When hydrogen interstitial close to the amorphous ZrO$_{2}$/amorphous SiO$_{2}$ interface (0.8 Å into the amorphous SiO2 from interface 1, bonded to 1 O at charge +1, bonded to 1 Zr at charge -1, Fermi level at the VBM of amorphous ZrO2, against H2 molecules) is calculated with HSE (remark: one site in one model; includes a wider rearrangement of the stack; not converged with the cell's size; not checked against measurements), the formation energy of the defect with charge q = -1 is 4.19 eV.
When CH$_{3}$CH$_{2}$CH$_{2}$ on tetragonal MoSi$_{2}$(112) with Si termination is calculated with rev-vdW-DF2 (remark: this method missed its lab check), the energy of formation from CH$_{4}$(g) and H$_{2}$(g) is 0.79 eV.
When CH$_{2}$CHC/TiSi(210) (Si termination, lattice parameters b < c < a) is calculated with rev-vdW-DF2 (remark: this method missed its lab check), the energy of formation from CH$_{4}$(g) and H$_{2}$(g) is 2.99 eV.
We ran RPBE//rev-vdW-DF2 on CHC(CF$_{3}$)O/Ru(0001) (remark: the same calculation in rev-vdW-DF2 missed its lab check) and found that its formation energy referenced to gas-phase CH$_{4}$, H$_{2}$O, HF and H$_{2}$ is 6.08 eV.
We ran r²SCAN+rVV10//rev-vdW-DF2 on CH$_{3}$CHCH adsorbed on the (10$\bar{1}$2) facet of NbSi$_{2}$ with Si as the terminating layer (remark: the same calculation in rev-vdW-DF2 missed its lab check) and found that its energy of formation from CH$_{4}$(g) and H$_{2}$(g) is 2.20 eV.
When a peroxide defect formed by hole self-trapping (charge state +2) in a-Ga$_{2}$O$_{3}$ (on atoms within a few Å of an O site at the top of the valence band, originally bonded to Ga at 1.78 Å, Ga at 1.78 Å, Fermi level at the conduction band minimum, against the perfect film) is calculated with r²SCAN (remark: a learned potential made the glass; not checked against measurements, and a related check on crystals missed; one site in one model), the formation energy at charge +2 is 4.88 eV.
When CH2CCH adsorbed on Co(0001) is calculated with rev-vdW-DF2 (remark: this method missed its lab check), the energy of formation from CH$_{4}$(g) and H$_{2}$(g) is 2.72 eV.
We ran HISS on a-In-Ga-Zn-O (In:Ga:Zn = 1:3:6) containing an F_i defect (at a site where it rests at charge -1 as a fluoride ion, with F bonded to Ga at 1.95 Å, Zn at 2.02 Å, Fermi level at the conduction band minimum, against ½F2) (remark: a learned potential made the glass; not checked against measurements; one site in one model) and found that its formation energy at charge -1 is -4.42 eV.
When the chlorine-on-oxygen substitutional defect in InGaZnO$_{4}$ (amorphous, 3 K/ps cooling) (at an O site originally bonded to Ga at 1.84 Å, In at 2.06 Å, In at 2.12 Å, Fermi level at the conduction band minimum, against ½Cl2 and ½O2) is calculated with HISS (remark: a learned potential made the glass; not checked against measurements; one site in one model), the formation energy at charge +1 is 2.81 eV.
We ran r²SCAN on substitutional F on the O site in amorphous In-Zn-O (In:Zn = 1:1) (at an O site originally bonded to Zn at 1.87 Å, Zn at 1.95 Å, In at 2.03 Å, Fermi level at the conduction band minimum, against ½F2 and ½O2) (remark: a learned potential made the glass; not checked against measurements; one site in one model) and found that its formation energy at charge +1 is -1.50 eV.
We ran rev-vdW-DF2 on Al(CH3)Cp adsorbed on Al-terminated γ-TiAl(110) (remark: this method missed its lab check) and found that its formation energy referenced to solid Al and gas-phase CH$_{4}$ and H$_{2}$ is 5.26 eV.
We ran r²SCAN+rVV10//rev-vdW-DF2 on N-precovered Rh(111) (4.0 N per nm²) with adsorbed CH (1.01 nm² cell) (remark: the same calculation in rev-vdW-DF2 missed its lab check on clean surfaces; the slab's lower magnetic state isn't used) and found that its energy of formation from CH$_{4}$(g) and H$_{2}$(g) is 0.93 eV and its change in adsorption energy relative to the clean surface (positive = weaker binding) is 0.34 eV.
We ran HSE06 (relaxed in HSE06) on substitutional N on the O site in amorphous In-Zn-O (In:Zn = 2:1) (mean over sites, Fermi level at the conduction band minimum, against ½N2 and ½O2) (remark: a learned potential made the glass; not checked against measurements, and a related check on crystals missed) and found that its formation energy at charge +1 is 4.87 eV, its formation energy at charge 0 is 4.73 eV and its formation energy at charge -1 is 4.32 eV.
When Mo(CH$_{2}$CHCHCH$_{2}$)$_{2}$(CH$_{2}$CHCCH$_{2}$)/Mo(110) is calculated with RPBE//rev-vdW-DF2 (remark: the same calculation in rev-vdW-DF2 missed its lab check), the formation energy referenced to solid Mo and gas-phase CH$_{4}$ and H$_{2}$ is 12.99 eV.
When CHCHCHCHCHC on the silicon-terminated (021) surface of C49-phase TiSi$_{2}$ (lattice parameters a < c < b) is calculated with optB88-vdW//rev-vdW-DF2 (remark: the same calculation in rev-vdW-DF2 missed its lab check), the energy of formation from CH$_{4}$(g) and H$_{2}$(g) is 6.28 eV.
When adsorbed Co(PF$_{2}$)(PF$_{3}$) on Al/Co-terminated CoAl(110) is calculated with optB88-vdW//rev-vdW-DF2 (remark: the same calculation in rev-vdW-DF2 missed its lab check; some starts fell apart, so it may be short-lived), the formation energy relative to Co(s), HF(g), PH$_{3}$(g) and H$_{2}$(g) is -4.82 eV.
When substitutional Cl on the O site in amorphous In-Ga-O (In:Ga = 1:5) (at an O site originally bonded to Ga at 1.91 Å, Ga at 2.06 Å, Ga at 2.07 Å, In at 2.33 Å, Fermi level at the conduction band minimum, against ½Cl2 and ½O2) is calculated with HSE06 (relaxed in HSE06) (remark: a learned potential made the glass; not checked against measurements; one site in one model; includes a lasting rearrangement of the glass), the formation energy at charge +1 is 2.11 eV and the formation energy at charge -1 is 3.54 eV.
When Sc(CH$_{3}$NCH$_{2}$)(N(CH$_{3}$)$_{2}$) adsorbed at the Al/Sc-terminated (111) face of Al$_{3}$Sc is calculated with r²SCAN+rVV10//rev-vdW-DF2 (remark: the same calculation in rev-vdW-DF2 missed its lab check), the formation energy relative to Sc(s), CH$_{4}$(g), NH$_{3}$(g) and H$_{2}$(g) is 1.83 eV.
When adsorbed Ta(NH)Cl$_{3}$ on ε-TaN(10$\bar{1}$1) (N termination) is calculated with optB88-vdW//rev-vdW-DF2 (remark: the same calculation in rev-vdW-DF2 missed its lab check; some starts fell apart, so it may be short-lived), the formation energy relative to Ta(s), HCl(g), NH$_{3}$(g) and H$_{2}$(g) is -7.58 eV.
When atomic Zr adsorbed on Si-terminated ZrSi2(021) (axes c < a < b) is calculated with optB88-vdW//rev-vdW-DF2 (remark: the same calculation in rev-vdW-DF2 missed its lab check), the formation energy relative to the Zr bulk phase is -0.37 eV.
We ran HSE on a-In-Ga-Zn-O (In:Ga:Zn = 10:1:1) containing an O_i defect (at a site where it rests at charge 0 as a peroxide ion, with O bonded to Zn at 2.10 Å, In at 2.28 Å, and O bonded to In at 2.18 Å, In at 2.19 Å, In at 2.37 Å, Fermi level at the conduction band minimum, against ½O2) (remark: a learned potential made the glass; not checked against measurements, and a related check on crystals missed; one site in one model; includes a lasting rearrangement of the glass) and found that its formation energy at charge -2 is 0.15 eV.
When Cu(111) with adsorbed cyclo-C(CF$_{3}$)CHC(CF$_{3}$)OSiHO is calculated with r²SCAN+rVV10//rev-vdW-DF2 (remark: the same calculation in rev-vdW-DF2 missed its lab check), the ΔE$_{f}$ (references: HF(g), CH$_{4}$(g), H$_{2}$O(g), SiH$_{4}$(g), H$_{2}$(g)) is 8.17 eV.
When SiH adsorbed on Ir(111) is calculated with optB88-vdW//rev-vdW-DF2 (remark: the same calculation in rev-vdW-DF2 missed its lab check), the energy of formation from SiH$_{4}$(g) and H$_{2}$(g) is -1.98 eV.
When atomic Si adsorbed on Si-terminated CoSi2(111) precovered with 16.1 Si per nm² (1.49 nm² cell) is calculated with r²SCAN+rVV10//rev-vdW-DF2 (remark: the same calculation in rev-vdW-DF2 missed its lab check on clean surfaces), the energy of formation from SiH$_{4}$(g) and H$_{2}$(g) is 0.20 eV.